Relaxed structures from a DFT study of Mg on Si's site at the Si core of the 90° Shockley partial in SiC (F-43m)

They can include metastable forms and reference structures, such as a clean host or a free molecule. Learned potentials proposed many of the starting structures, and made any amorphous part.

The defect in the dipole's cell (C288MgSi287, charge -2), relaxed in r2SCAN:
576
Lattice="15.0888 -15.1411 0.0158 16.9147 15.1411 -0.0209 0 0 12.3218" pbc="T T T"
Si 13.839 -9.776 0.009
C 8.442 -7.88 0.014
C 19.137 -7.871 0.005
Si 15.609 -7.253 0.006
Si 20.908 -7.259 0.004
C 15.644 -5.362 0.005
C 20.926 -5.381 0.008
Si 22.698 -4.788 0.024
Si 17.431 -4.735 0.004
C 22.752 -2.9 0.025
C 27.843 -2.914 0.007
C 17.538 -2.844 0
Si 2.878 -2.191 0.006
Si 14.025 -2.193 0
C 2.616 -0.306 0.02
C 14.292 -0.31 -0.001
C 16.28 2.213 -0.002
C 27.268 2.159 0.004
C 5.883 2.254 -0.002
C 11.078 2.362 0.003
Si 18.078 2.843 -0.005
Si 29.046 2.831 -0.008
Si 12.822 2.902 0.003
C 18.154 4.734 0.001
C 23.549 4.684 0.028
C 7.574 4.809 -0.005
C 12.873 4.772 0.009
Si 25.352 5.336 0.003
Si 14.63 5.38 0.005
Si 19.948 5.356 0.004
C 9.341 7.249 0.003
C 14.638 7.26 0.007
C 19.964 7.251 0.001
Si 11.103 7.853 0.021
Si 16.4 7.89 0
Si 21.753 7.888 0.005
C 11.081 9.719 0.049
C 16.362 9.777 -0.004
C 21.723 9.781 -0.006
Si 12.826 10.357 0.006
Si 18.127 10.413 -0.009
C 18.028 12.301 -0.017
Si 14.469 12.909 -0.019
C 7.748 -0.386 0.119
Si 6.071 0.347 0.051
Si 10.894 0.519 0.145
Si 23.544 2.759 0.065
Si 24.521 -2.324 0.17
C 25.055 -0.499 0.605
Si 8.802 0.505 1.246
C 26.588 -0.492 1.315
C 13.052 -12.935 1.545
Si 14.817 -12.295 1.548
C 14.738 -10.405 1.548
C 20.029 -10.365 1.539
Si 16.51 -9.772 1.547
C 11.131 -7.886 1.545
C 16.491 -7.884 1.546
C 21.772 -7.873 1.548
Si 18.263 -7.253 1.546
Si 12.93 -7.25 1.547
C 12.966 -5.351 1.546
C 18.291 -5.369 1.545
C 7.549 -5.299 1.544
Si 20.066 -4.755 1.548
Si 9.372 -4.66 1.514
Si 14.77 -4.726 1.545
C 20.149 -2.868 1.54
C 9.423 -2.751 1.468
C 14.879 -2.834 1.546
Si 11.335 -2.15 1.528
Si 16.694 -2.203 1.538
C 22.172 -0.381 1.489
C 16.939 -0.316 1.524
Si 18.761 0.311 1.497
Si 30.174 0.313 1.508
C 3.256 2.232 1.536
C 13.653 2.223 1.544
C 18.963 2.201 1.528
C 8.453 2.331 1.498
Si 20.795 2.806 1.533
Si 4.99 2.899 1.516
Si 10.2 2.947 1.534
Si 15.425 2.85 1.542
C 15.498 4.739 1.544
C 20.847 4.71 1.542
C 26.244 4.668 1.538
C 10.222 4.801 1.546
Si 6.696 5.407 1.518
Si 11.988 5.381 1.547
Si 17.274 5.369 1.542
C 17.29 7.261 1.541
C 22.667 7.252 1.548
Si 13.746 7.874 1.548
Si 19.07 7.893 1.54
C 13.712 9.752 1.549
C 19.037 9.787 1.535
Si 15.461 10.397 1.536
Si 20.819 10.435 1.532
C 15.367 12.283 1.523
Si 17.108 12.933 1.52
C 16.884 14.823 1.513
Si 11.133 -9.801 1.55
Si 23.544 -7.293 1.554
Si 7.545 -7.225 1.557
C 23.54 -5.442 1.562
Si 25.289 -4.838 1.627
C 3.817 -2.815 1.553
Si 21.922 -2.272 1.554
Si 26.963 -2.328 1.555
Si 5.608 -2.128 1.553
C 5.269 -0.25 1.622
C 11.758 -0.298 1.589
Si 3.461 0.343 1.566
Si 13.497 0.329 1.556
Si 26.27 2.73 1.551
Si 22.654 5.332 1.567
C 11.989 7.247 1.559
C 25.261 -2.993 1.716
C 24.384 2.109 1.656
Si 23.919 0.233 1.869
Si 8.616 -2.093 3.027
C 9.137 -0.272 2.957
C 29.273 -0.335 3.007
Si 21.34 0.269 3.019
Si 27.4 0.266 2.962
Si 7.58 2.95 3.029
C 15.711 -12.925 3.089
Si 17.466 -12.286 3.093
C 12.051 -10.423 3.087
C 17.393 -10.4 3.09
Si 13.836 -9.781 3.087
Si 19.152 -9.764 3.086
C 8.443 -7.885 3.094
C 13.823 -7.886 3.086
C 19.13 -7.887 3.087
Si 15.608 -7.255 3.086
Si 20.894 -7.273 3.088
Si 10.239 -7.231 3.084
C 15.645 -5.365 3.084
C 20.901 -5.413 3.09
C 10.26 -5.311 3.073
Si 22.667 -4.846 3.095
Si 12.081 -4.701 3.087
Si 17.43 -4.734 3.084
Si 6.654 -4.626 3.087
C 22.674 -3.018 3.091
C 27.845 -2.902 3.102
C 12.17 -2.806 3.097
C 17.535 -2.846 3.08
C 6.646 -2.661 3.083
Si 2.862 -2.195 3.083
Si 14.024 -2.188 3.09
Si 19.324 -2.223 3.078
C 2.599 -0.306 3.089
C 14.307 -0.305 3.107
C 19.549 -0.334 3.055
Si 0.813 0.323 3.071
Si 10.888 0.349 3.109
Si 16.107 0.325 3.084
C 11.025 2.242 3.07
C 16.291 2.214 3.079
C 21.66 2.158 3.096
C 27.242 2.164 3.064
C 5.822 2.354 3.074
Si 18.088 2.842 3.074
Si 29.034 2.82 3.059
Si 12.792 2.855 3.081
C 12.849 4.739 3.087
C 18.162 4.737 3.079
C 23.547 4.682 3.128
C 7.577 4.808 3.056
Si 25.353 5.331 3.085
Si 9.34 5.399 3.079
Si 14.618 5.363 3.084
Si 19.957 5.361 3.082
C 14.628 7.247 3.086
C 9.336 7.256 3.087
C 19.977 7.266 3.079
Si 11.104 7.846 3.104
Si 16.394 7.883 3.081
Si 21.772 7.911 3.083
C 11.088 9.701 3.131
C 16.356 9.771 3.076
C 21.761 9.831 3.073
Si 12.824 10.358 3.095
Si 18.121 10.409 3.072
C 18.018 12.295 3.063
Si 14.462 12.918 3.054
Si 6.008 0.497 3.2
Si 23.533 2.76 3.185
Si 24.355 -2.348 3.268
C 23.844 -0.513 3.731
Si 8.108 0.506 4.265
C 22.305 -0.501 4.405
C 26.732 -0.379 4.547
C 13.035 -12.938 4.622
Si 14.808 -12.3 4.628
C 14.733 -10.408 4.629
C 20.028 -10.364 4.636
Si 11.152 -9.782 4.628
Si 16.505 -9.774 4.63
C 11.143 -7.88 4.621
C 16.487 -7.886 4.628
C 21.775 -7.879 4.628
Si 18.258 -7.255 4.627
Si 23.544 -7.286 4.642
Si 7.545 -7.228 4.634
Si 12.936 -7.246 4.626
C 12.973 -5.351 4.623
C 18.285 -5.374 4.626
C 23.542 -5.428 4.647
C 7.55 -5.301 4.628
Si 20.058 -4.766 4.627
Si 9.369 -4.662 4.624
Si 14.774 -4.727 4.625
C 20.134 -2.891 4.623
C 3.8 -2.83 4.618
C 14.887 -2.839 4.625
C 9.408 -2.739 4.622
Si 21.904 -2.328 4.613
Si 26.957 -2.272 4.632
Si 16.697 -2.203 4.622
Si 5.573 -2.141 4.619
C 16.948 -0.317 4.619
Si 3.411 0.333 4.641
Si 13.452 0.338 4.65
Si 18.744 0.316 4.602
Si 30.147 0.309 4.569
C 3.251 2.229 4.622
C 13.647 2.224 4.623
C 18.953 2.206 4.617
C 8.436 2.32 4.564
Si 15.426 2.847 4.619
Si 20.776 2.821 4.621
Si 26.339 2.808 4.637
Si 4.982 2.904 4.627
Si 10.193 2.899 4.606
C 15.496 4.737 4.623
C 20.841 4.721 4.627
C 26.28 4.71 4.621
C 10.214 4.77 4.614
Si 22.648 5.344 4.648
Si 6.699 5.396 4.606
Si 11.981 5.369 4.63
Si 17.274 5.366 4.62
C 11.985 7.238 4.64
C 17.289 7.257 4.62
C 22.664 7.26 4.628
Si 13.744 7.867 4.628
Si 19.069 7.889 4.619
C 13.713 9.742 4.628
C 19.033 9.781 4.612
Si 15.458 10.396 4.615
Si 20.813 10.426 4.611
C 15.363 12.286 4.601
Si 17.104 12.933 4.599
C 16.871 14.824 4.58
Si 25.298 -4.828 4.685
C 25.276 -2.974 4.741
Si 11.304 -2.148 4.655
C 5.155 -0.281 4.667
C 11.621 -0.269 4.693
C 24.557 2.142 4.741
Si 24.987 0.259 4.954
C 7.807 -0.298 5.959
Si 21.512 0.26 6.049
C 10.277 -5.344 6.145
Si 8.314 -2.15 6.093
C 19.636 -0.336 6.104
C 29.356 -0.339 6.127
Si 27.566 0.264 6.082
C 21.691 2.159 6.138
C 5.873 2.251 6.15
Si 7.593 2.921 6.125
C 7.578 4.785 6.138
C 18.021 12.296 6.142
Si 14.468 12.908 6.143
C 15.705 -12.926 6.169
Si 17.461 -12.288 6.174
C 12.054 -10.415 6.172
C 17.393 -10.397 6.17
Si 13.838 -9.777 6.172
Si 19.151 -9.747 6.169
C 8.443 -7.884 6.175
C 13.823 -7.882 6.169
C 19.135 -7.869 6.167
Si 15.609 -7.253 6.17
Si 20.906 -7.258 6.169
Si 10.245 -7.244 6.161
C 15.644 -5.362 6.168
C 20.925 -5.38 6.17
Si 22.697 -4.788 6.186
Si 6.598 -4.695 6.168
Si 12.088 -4.709 6.164
Si 17.431 -4.734 6.167
C 22.751 -2.9 6.186
C 27.842 -2.916 6.168
C 6.513 -2.812 6.156
C 12.194 -2.819 6.169
C 17.538 -2.843 6.163
Si 2.867 -2.194 6.167
Si 14.03 -2.192 6.165
Si 19.335 -2.22 6.155
C 2.589 -0.31 6.179
C 14.319 -0.312 6.162
Si 0.801 0.32 6.158
Si 6.035 0.35 6.172
Si 16.101 0.323 6.152
C 16.285 2.214 6.16
C 27.267 2.158 6.166
C 11.08 2.356 6.154
Si 18.081 2.844 6.156
Si 23.544 2.758 6.226
Si 29.045 2.83 6.155
Si 12.826 2.9 6.163
C 18.156 4.735 6.162
C 23.549 4.682 6.189
C 12.87 4.77 6.169
Si 25.352 5.333 6.164
Si 9.342 5.381 6.157
Si 14.629 5.379 6.165
Si 19.95 5.356 6.165
C 9.338 7.242 6.162
C 14.636 7.258 6.167
C 19.965 7.253 6.162
Si 11.101 7.849 6.183
Si 16.398 7.889 6.161
Si 21.754 7.889 6.166
C 11.079 9.715 6.21
C 16.359 9.775 6.156
C 21.725 9.786 6.154
Si 12.824 10.354 6.167
Si 18.124 10.41 6.152
Si 24.52 -2.324 6.332
Si 10.922 0.505 6.282
C 25.054 -0.499 6.767
Si 8.818 0.473 7.321
C 26.588 -0.493 7.477
C 9.397 -2.787 7.585
C 8.461 2.298 7.636
C 13.052 -12.935 7.708
Si 14.818 -12.296 7.712
C 14.739 -10.406 7.711
C 20.031 -10.369 7.693
Si 11.133 -9.801 7.713
Si 16.51 -9.774 7.712
C 11.13 -7.888 7.708
C 16.491 -7.885 7.709
C 21.775 -7.884 7.703
Si 18.263 -7.254 7.709
Si 23.544 -7.298 7.717
Si 7.542 -7.231 7.717
Si 12.929 -7.249 7.71
C 18.291 -5.369 7.707
C 23.54 -5.445 7.722
C 7.542 -5.312 7.702
C 12.965 -5.35 7.71
Si 20.066 -4.755 7.71
Si 9.362 -4.678 7.657
Si 14.768 -4.725 7.709
C 20.149 -2.869 7.702
C 3.81 -2.823 7.71
C 14.878 -2.833 7.711
Si 21.922 -2.273 7.716
Si 26.963 -2.329 7.716
Si 16.693 -2.202 7.702
Si 5.595 -2.145 7.718
Si 11.306 -2.127 7.692
C 22.171 -0.381 7.651
C 5.261 -0.276 7.723
C 11.786 -0.278 7.73
C 16.942 -0.316 7.69
Si 3.468 0.333 7.71
Si 13.513 0.338 7.709
Si 18.761 0.311 7.662
Si 30.174 0.312 7.673
C 3.258 2.223 7.691
C 13.657 2.23 7.703
C 18.963 2.2 7.69
Si 26.269 2.73 7.713
Si 20.794 2.805 7.695
Si 4.989 2.896 7.691
Si 10.2 2.939 7.694
Si 15.426 2.853 7.703
C 15.499 4.741 7.704
C 20.846 4.709 7.704
C 26.244 4.667 7.699
C 10.221 4.795 7.704
Si 22.653 5.33 7.727
Si 6.702 5.39 7.684
Si 11.986 5.378 7.71
Si 17.275 5.37 7.702
C 11.988 7.246 7.72
C 22.664 7.248 7.708
C 17.29 7.26 7.702
Si 13.745 7.873 7.71
Si 19.069 7.892 7.7
C 13.711 9.751 7.71
C 19.035 9.784 7.694
Si 15.46 10.396 7.697
Si 20.816 10.43 7.694
C 15.367 12.282 7.684
Si 17.108 12.931 7.683
C 16.885 14.822 7.68
Si 25.289 -4.839 7.788
C 24.383 2.108 7.817
C 25.261 -2.994 7.876
Si 23.919 0.233 8.03
C 9.205 -0.39 8.896
Si 27.402 0.266 9.124
C 12.051 -10.422 9.25
Si 13.837 -9.781 9.249
Si 19.16 -9.771 9.249
C 13.823 -7.886 9.248
C 19.133 -7.892 9.248
Si 15.608 -7.255 9.248
Si 20.898 -7.28 9.246
Si 10.235 -7.226 9.245
C 15.645 -5.365 9.246
C 20.902 -5.417 9.249
C 10.252 -5.304 9.231
Si 12.072 -4.692 9.246
Si 17.43 -4.735 9.246
Si 6.649 -4.63 9.245
C 17.534 -2.847 9.242
C 6.638 -2.681 9.234
Si 2.868 -2.198 9.247
Si 14.011 -2.183 9.25
Si 19.323 -2.224 9.24
Si 8.616 -2.097 9.157
C 2.626 -0.309 9.249
C 19.548 -0.335 9.219
C 29.275 -0.335 9.171
Si 0.831 0.322 9.233
Si 10.849 0.342 9.229
Si 16.101 0.325 9.247
Si 21.34 0.269 9.181
C 11.021 2.247 9.227
C 16.288 2.214 9.241
C 27.243 2.165 9.225
C 5.819 2.343 9.229
Si 18.085 2.842 9.235
Si 29.034 2.82 9.221
Si 7.598 2.888 9.223
Si 12.783 2.857 9.239
C 12.853 4.743 9.247
C 18.16 4.736 9.24
C 7.58 4.787 9.206
Si 25.353 5.331 9.246
Si 9.339 5.391 9.244
Si 14.618 5.365 9.244
Si 19.955 5.359 9.243
C 14.63 7.249 9.247
C 9.338 7.254 9.246
C 19.975 7.263 9.24
Si 16.395 7.884 9.242
Si 21.77 7.908 9.244
C 16.358 9.772 9.237
C 21.757 9.825 9.233
Si 18.123 10.409 9.233
C 18.021 12.296 9.223
Si 14.464 12.918 9.216
C 15.717 -12.927 9.25
Si 17.477 -12.293 9.255
C 17.398 -10.405 9.25
C 8.441 -7.886 9.255
Si 22.668 -4.848 9.255
C 22.675 -3.019 9.252
C 27.846 -2.901 9.263
C 12.155 -2.795 9.256
C 14.298 -0.301 9.272
Si 6.075 0.468 9.277
C 21.659 2.157 9.258
Si 23.532 2.759 9.346
C 23.546 4.682 9.289
Si 11.105 7.846 9.266
C 11.089 9.702 9.291
Si 12.825 10.359 9.256
Si 24.355 -2.348 9.429
C 23.844 -0.513 9.893
C 22.305 -0.502 10.566
Mg 8.281 0.389 10.561
C 26.732 -0.379 10.708
Si 30.154 0.31 10.73
C 16.884 14.825 10.742
C 13.038 -12.938 10.782
Si 14.813 -12.301 10.788
C 14.735 -10.409 10.79
C 20.036 -10.371 10.798
Si 11.151 -9.778 10.79
Si 16.509 -9.777 10.789
C 11.14 -7.873 10.784
C 16.489 -7.888 10.788
C 21.779 -7.883 10.786
Si 18.261 -7.258 10.786
Si 23.546 -7.287 10.801
Si 7.543 -7.227 10.794
Si 12.934 -7.243 10.785
C 18.287 -5.376 10.787
C 23.543 -5.427 10.808
C 7.545 -5.305 10.787
C 12.969 -5.348 10.781
Si 20.06 -4.769 10.786
Si 25.299 -4.827 10.846
Si 14.771 -4.725 10.784
Si 9.357 -4.646 10.784
C 20.135 -2.893 10.783
C 3.806 -2.829 10.78
C 14.882 -2.837 10.783
C 9.388 -2.723 10.793
Si 21.905 -2.329 10.773
Si 26.958 -2.272 10.793
Si 16.693 -2.203 10.782
Si 5.589 -2.141 10.776
Si 11.275 -2.139 10.808
C 5.218 -0.28 10.832
C 16.941 -0.317 10.782
Si 3.463 0.332 10.798
Si 13.42 0.344 10.806
Si 18.74 0.315 10.764
C 3.26 2.224 10.786
C 13.638 2.227 10.784
C 18.95 2.206 10.779
C 8.459 2.433 10.76
Si 15.419 2.848 10.779
Si 20.774 2.82 10.782
Si 26.34 2.809 10.798
Si 4.997 2.889 10.781
Si 10.18 2.922 10.769
C 15.495 4.738 10.784
C 20.84 4.72 10.788
C 26.279 4.712 10.782
C 10.238 4.797 10.776
Si 22.647 5.344 10.809
Si 6.71 5.386 10.762
Si 11.989 5.382 10.79
Si 17.273 5.366 10.781
C 11.994 7.25 10.802
C 17.289 7.257 10.781
C 22.663 7.258 10.79
Si 13.749 7.873 10.789
Si 19.069 7.889 10.78
C 13.717 9.748 10.789
C 19.034 9.781 10.773
Si 15.462 10.4 10.776
Si 20.815 10.427 10.772
C 15.367 12.289 10.762
Si 17.11 12.934 10.761
C 25.276 -2.973 10.901
C 11.565 -0.258 10.854
C 24.557 2.143 10.902
Si 24.988 0.26 11.114
Si 21.512 0.26 12.21
Si 27.567 0.265 12.242
C 15.709 -12.926 12.33
Si 17.466 -12.289 12.331
C 12.055 -10.414 12.331
C 17.397 -10.398 12.33
Si 19.156 -9.75 12.326
C 13.823 -7.881 12.328
Si 10.241 -7.234 12.324
C 10.27 -5.327 12.311
Si 6.594 -4.699 12.324
Si 12.086 -4.707 12.321
C 6.504 -2.831 12.317
C 12.191 -2.819 12.319
Si 19.335 -2.221 12.314
Si 8.295 -2.131 12.311
C 19.636 -0.337 12.263
C 29.358 -0.338 12.285
Si 0.817 0.322 12.318
Si 16.088 0.324 12.311
C 21.691 2.158 12.299
Si 7.607 2.938 12.27
Si 9.343 5.388 12.312
